We ran r²SCAN on Zn2HgSi3As6 [I212121, no. 24] and found that its bulk modulus B is 74 GPa.
We ran r²SCAN on Ga(NO2)3 [R-3c] and found that its bulk modulus B is 14 GPa.
We ran r2SCAN+rVV10 on In4SeS3 [P3m1, no. 156] and found that its bulk modulus B is 31 GPa.
When PdNb2Se6 [P21/c, no. 14] is calculated with r2SCAN+rVV10, the bulk modulus B is 38 GPa.